We ran DFT-HSE06 on interstitial H near the interface of amorphous Al2O3 on amorphous InGa3Zn2O8 (2.6 Å into the amorphous Al2O3 from interface 1, bonded to 1 O at charge +1, bonded to 1 Al at charge -1) (remark: one site in one model; this method missed its lab check) and found that its effective correlation energy U (charge 0) is -3.49 eV.
When the reaction benzaldehyde → C7H5O* + H* (by C-H scission) on clean ruthenium (0001) surface (A = 1.01 nm² per cell) is calculated with RPBE//r2SCAN+rVV10 (remark: r2SCAN+rVV10 missed its lab check on barriers), the activation barrier (from the adsorbed state) is 0.44 eV and the transition-state energy (relative to the separated reactants) is -0.57 eV.
We ran TASK on near-interface oxygen vacancy in a-Al₂O₃/a-In₃GaZn₂O₈ (z = 0.4 Å into amorphous Al₂O₃, with z = 0 at interface 1) (remark: one site in one model; shallow levels aren't counted; a lower structure may be missing) and found that its stable charge across the gap of amorphous In3GaZn2O8 is 2 e.
When an interstitial H atom complexed with an interstitial F atom in diamond-cubic germanium (at the measured lattice, charge 0, atom: Ge with 4 Ge at 2.43 to 2.45 Å, 4.9 Å from the defect) is calculated with PBEsol ΔSCF on r2SCAN geometries (remark: such values missed their lab check; one k-point can split like atoms by about 0.3 eV), the core-level Ge 2p binding-energy shift (relative to the perfect crystal) is -0.10 eV.
We ran HSE06 on r2SCAN geometries on an O atom (bonded to 2 In and 2 Zn; 3.60 Å from the defect) at interstitial H (charge -1; as a hydroxyl; nearest metals Zn at 2.3 Å, Zn at 2.4 Å, In at 2.5 Å, Ga at 2.6 Å and Ga at 2.8 Å) in amorphous indium gallium zinc oxide with an atomic ratio of In:Ga:Zn = 1:1:2 (remark: such values missed their lab check; a learned potential made the glass; it may ionize in a larger cell; metals trap two of the electrons, and in HSE06 such forms are almost never as stable as charge +1) and found that its quadrupole coupling C_Q of ¹⁷O is -2.19 MHz.
We ran ωB97X-D3(BJ) on gaseous ZnEt(SMe) (name: ethyl(methanethiolato)zinc) and found that its Zn-C distance (center to ligand) is 1.948 Å, its Zn-S distance is 2.166 Å and its C-Zn-S angle is 180 degrees.
We ran PBEsol ΔSCF on HSE06 geometries on a Si atom (bonded to 4 Si at 2.31 to 2.34 Å; 4.4 Å from the defect's centre; 7.7 Å into the Si from the interface) at interstitial H (charge -1; 9.0 Å into the Si from the interface) in a stack of SiO2 on Si(001) under 1.5% biaxial compression (remark: atoms' shifts narrowly missed their lab check; one small model of the interface; the frozen core made Si's shifts 12% too large in test molecules) and found that its core-level Si 2p binding-energy shift (relative to the mean line inside the Si without the defect) is -0.32 eV, its initial-state part of the Si 2p shift (relative to the mean line inside the Si without the defect) is -0.32 eV and its final-state (screening) part of the Si 2p shift (relative to the mean line inside the Si without the defect) is 0.00 eV.
We ran a collision-limit estimate on ωB97M(2)//PBE0-D3(BJ) on the gas-phase reaction TeCl(NCO) → TeCl + NCO (remark: not checked against measurements; spin-orbit coupling is treated only roughly) and found that its log10 of an upper bound on the high-pressure rate constant in s⁻¹ (200 °C) is -10.6, its log10 of an upper bound on the high-pressure rate constant in s⁻¹ (300 °C) is -5.8 and its log10 of an upper bound on the high-pressure rate constant in s⁻¹ (400 °C) is -2.4.
We ran r2SCAN molecular dynamics on one impact of a neutral 5 eV H atom on NH₂/NH-terminated amorphous Si₃N₄ after structural rearrangement (incident along the normal, on a line that passes 1.12 Å from N 4.2 Å below the top and 0.41 Å from Si 5.2 Å below the top, slab at 0 K) (remark: not checked against measurements; the total energy wasn't well conserved; the error in the total energy is over a tenth of the energy lost; one trajectory, not a mean; a learned potential made the glass) and found that its kinetic energy of the reflected H is 4.01 eV and its share of its energy that the reflected H keeps is 80.1 %.
We ran r2SCAN+rVV10 on (Zn, Ta)-codoped w-GaN with Zn on 33.3% and Ta on 16.7% of cation sites (unstressed, disorder represented by a single Ga₂₄Zn₁₆Ta₈N₄₈ quasirandom cell) and found that its mean Born effective charge of Ga (perpendicular to c) is 2.79 e, its mean Born effective charge of Ga (along c) is 2.88 e, its mean Born effective charge of Ta (perpendicular to c) is 3.87 e, its mean Born effective charge of Ta (along c) is 4.49 e, its mean Born effective charge of Zn (perpendicular to c) is 1.94 e and its mean Born effective charge of Zn (along c) is 2.11 e.
When a substitutional Mo impurity at the Hf site in m-hafnium oxide (charge 0, spin 1, about C1 symmetry, nucleus: Mo with 7 O at 2.01 to 2.19 Å, part of the defect and with the most spin) is calculated with DFT-HSE06 (remark: transition-metal guests' couplings missed their lab check; the orbital term is left out, and may be large), the isotropic ⁹⁵Mo hyperfine coupling a is 91.9 MHz and the axial ⁹⁵Mo hyperfine coupling b (A∥ = a + 2b) is -9.50 MHz.
When P on O's site in HfZrO4 in P21 (an ordered alloy, on the 2a site with 2 Zr + 1 Hf + 1 O neighbours at a mean 2.21 Å) is calculated with r2SCAN with HSE06 band edges (remark: this method missed its lab check on levels), the zero phonon line (hole capture at charge -1) is 3.12 eV, the relaxation energy (hole capture at charge -1) is 0.88 eV, the mean phonon energy (hole capture at charge -1) is 58 meV, the lower bound on the Huang Rhys factor (hole capture at charge -1) is 15.2, the classical barrier to nonradiative capture (hole capture at charge -1) is 1.41 eV and the emission width at 300 K (hole capture at charge -1) is 0.59 eV.
We ran PBEsol on HSE06 geometries on a N-site vacancy complexed with a substitutional Fe impurity at the Ga site in wurtzite gallium nitride in P6₃mc (charge +2, spin 2, about Cs symmetry, nucleus: Fe with 3 N at 1.93 Å, part of the defect and with the most spin) (remark: transition-metal guests' couplings missed their lab check; the orbital term is left out, and may be large) and found that its isotropic ⁵⁷Fe hyperfine coupling a is -9.54 MHz and its axial ⁵⁷Fe hyperfine coupling b (A∥ = a + 2b) is -2.88 MHz.
We ran r2SCAN+rVV10 on the band of the bend of OH bonded to three Y (the lower in wavenumber of 2 such; 6 modes per cell) on hydroxylated (111) facet of bixbyite-structured Y₂O₃ with 3.1 bridged OH groups/nm² (in-plane cell area of 1.9 nm²) (remark: such values missed their lab check in r2SCAN+rVV10) and found that its harmonic wavenumber (intensity-weighted mean) is 502 cm-1 and its harmonic wavenumber with D in place of H is 368 cm-1.
When a single Ge adatom on a MoS₂ monolayer is calculated with r2SCAN+rVV10 (remark: this method missed its lab check on barriers; functionals disagree on its spin), the hopping diffusion barrier in the easiest direction is 0.249 eV.
When the reaction Mo(C6H6)2 → Mo(C6H6)* + C6H6 at a full inhibitor layer of acetic acid (bound by AcOH + OH* → C2H3O2* + H2O; 5.4 per nm²), less one molecule per cell, on amorphous Al₂O₃ surface with an OH density of 7.2 nm⁻² (A = 1.11 nm² per cell) is calculated with r2SCAN+rVV10 (remark: not checked against measurements; a lower path may exist; an unconfirmed saddle; one patch of a glass that a learned potential made; the reference layer relaxed to a lower form; the slab has a lower form), the activation barrier (from the adsorbed state) is 1.70 eV.
We ran RPBE//rev-vdW-DF2 on adsorbed AlCl₂I on Al/Ni-terminated NiAl(110) (remark: the same calculation in rev-vdW-DF2 missed its lab check; a pose with a barely broken bond is lower; some starts fell apart, so it may be short-lived) and found that its adsorption energy (negative if bound) is -0.78 eV and its formation energy (against Al(s), HCl(g), HI(g) and H2(g)) is -3.59 eV.
When MoO2Cl2 adsorbed on a full inhibitor layer of acetic acid (bound by AcOH + OH* → C2H3O2* + H2O; 4.5 per nm²) on m-ZrO₂(1̄11) hydroxylated with 4.5 bridging OH nm⁻² (cell footprint 1.33 nm², gas pressure set to 10 Pa) is calculated with transition-state theory on ωB97M-V//r2SCAN+rVV10 (remark: not checked against measurements; with estimated vibrations), the log10 of the equilibrium fractional coverage by the intact molecule, ignoring reactions (400 °C) is -0.2.
We ran r2SCAN+rVV10 on one H2O molecule in a-SiO₂ with a low mass density (diffusion bottleneck of a single cell, in an Si9O9 ring, centered 2.33 Å from the closest atom of the guest-free glass, closest contact d(H–O) = 1.86 Å) (remark: the glass is a bond-switching model) and found that its length of the hop over the barrier is 3.1 Å, its largest net move of an atom of the glass in the hop over the barrier is 0.4 Å, its barrier of that single hop from its shallower side (at coarser settings) is 0.32 eV and its barrier of that single hop from its deeper side (at coarser settings) is 0.41 eV.
We ran a collision-limit estimate on r2SCAN-D4//PBE0-D3(BJ) on the gas-phase reaction Sc(SiMe3)Cl2 → ScCl2 + SiMe3 (remark: not checked against measurements) and found that its log10 of an upper bound on the high-pressure rate constant in s⁻¹ (200 °C) is -4.1, its log10 of an upper bound on the high-pressure rate constant in s⁻¹ (300 °C) is -0.2 and its log10 of an upper bound on the high-pressure rate constant in s⁻¹ (400 °C) is 2.6.
We ran ωB97X-D3(BJ) on gaseous ZrCl2⁺ (doublet, cation of: zirconium dichloride) and found that its zero-point energy is 0.064 eV.
When an interstitial N atom in zinc-blende indium phosphide is calculated with DFT-HSE06, the distance from the N atom to its nearest neighbour, P (charge +1) is 1.69 Å and the distance from the N atom to its nearest neighbour, P (charge 0) is 1.61 Å.
When a Zn atom (neighbours O at 1.93, 1.94 and 1.99 Å; H at 1.72 Å; nearest metal Zn at 2.88 Å; 1.72 Å from the defect) at an O vacancy holding two H (charge 0; as two H on metals; the missing O was bonded to 2 In and 2 Zn; nearest metals Zn at 2.1 Å, In at 2.2 Å, Zn at 2.6 Å, In at 3.2 Å and Ga at 3.4 Å) in underdense amorphous InGaZnO₄ of density 5.24 g/cm³ is calculated with DFT-r2SCAN (remark: not checked against measurements; a learned potential made the glass; includes a lasting rearrangement of the glass; with the core hole its sign may differ), the initial-state Zn 1s binding-energy shift (relative to its element's mean in the defect-free film) is 0.20 eV and the initial-state Zn 1s binding-energy shift (relative to the same atom without the defect) is 0.55 eV.
When interfacial B in the Cu(111)/bcc-Ta(110) coincidence-lattice supercell (one solute atom per 0.78 nm², with Ta strained 3.1% and -2.7% to fit a 14:10 surface-cell match at 10.2° rotation) is calculated with RPBE (remark: the same calculation in r2SCAN missed its lab check; an idealized interface, with no sites tried inside the Ta; the conductor would break within itself first), the Rice-Wang change in the work of separation per solute atom (negative if embrittling) (solute on the Cu fracture surface) is 1.64 eV.
When O adlayer on the Si-terminated Mo₃Si(110) surface (in-plane cell area 1.35 nm²) is calculated with optB88-vdW//rev-vdW-DF2 (remark: not checked against measurements; the surface itself rearranges; may be far too high, as forms that rebuild the surface were set aside), the mean formation energy per adsorbate (17.0 per nm², against O2(g)) is -3.15 eV.
When substitutional F on the O site in amorphous In-Zn-O (In:Zn = 2:1) (In–O bond distances of 2.04, 2.05 and 2.11 Å at this oxygen site before the defect is introduced) is calculated with DD-PBE0 (remark: a learned potential made the glass; not checked against measurements; one site in one model; the ion has left its site, so it's more like an interstitial near a neutral vacancy), the transition level below conduction band (+1/-1) is -0.73 eV.
When a 4-atom Ag cluster on bare θ-TaN(0001), ending in Ta (lowest heaped or upright form) is calculated with DFT-PBEsol, the shortest Ag-Ag distance within the cluster is 2.72 Å, the shortest distance to a surface Ta atom is 2.78 Å, the net Bader charge on the cluster is -1.14 e, the net Hirshfeld spin moment on the cluster is 0.0 μB and the adhesion energy against the free cluster frozen in this shape (positive if bound) is 8.46 eV.
We ran CCSD(T)//PBE0-D3(BJ) on the gas-phase reaction WHF4 → WF3 + HF (remark: not checked against measurements; the products need a change of spin) and found that its activation enthalpy at 298 K (one step) is 190.3 kJ/mol.
We ran r2SCAN+rVV10 on wurtzite GaN with B on 8.33% of the cation sites ((0001) film at +1% biaxial strain, one quasi-random Ga44B4N48 cell) (remark: not checked against measurements) and found that its electromechanical coupling kt² is 1.5 %.
When the band of the antisymmetric deformation of BH3 bonded to Si (2 modes per cell) at the reacting site after the step B2H6(g) → BH3* + BH3(g) (at an adatom and the nearest rest atom (bare Si and bare Si)) on clean Si(111)-2×2 with adatoms (1.5 nm² cell) is calculated with DFT-PBEsol (remark: not checked against measurements; the product may have lower forms), the infrared intensity (per cell, field normal to the surface) is 0.0 km/mol.
We ran DFT-r2SCAN on a substitutional Rh impurity at the Si site in 4H-silicon carbide (charge-state-specific ground-state geometry) (remark: not checked against measurements) and found that its lowest principal value of the elastic dipole (positive if it expands the crystal) (charge 0) is 4.8 eV, its middle principal value of the elastic dipole (positive if it expands the crystal) (charge 0) is 4.8 eV and its highest principal value of the elastic dipole (positive if it expands the crystal) (charge 0) is 12.8 eV.
We ran rev-vdW-DF2 on CuCl* on Al-terminated θ-CuAl₂(001) precovered by CH₃* at 6.8 nm⁻² (in-plane cell area 1.46 nm²) (remark: the surface itself rearranges; the layer rearranges into a higher form than its reference, and a lower one may exist; an adsorbed state may be short-lived) and found that its net Bader charge on the adsorbate is -0.84 e, its work function change on adsorption is 0.49 eV and its highest harmonic wavenumber of the adsorbate is 382 cm-1.